Calculated properties

compound, symmetry, case, method, E_vac − E_CBM [eV]
K2SnBr4, C2/m, "(100) surface, 12.4 Å film", DFT-r2SCAN, 3.33
Pb2HgO2Cl2, C2/m, "sheet, 1 layer", DFT (LDA), 3.33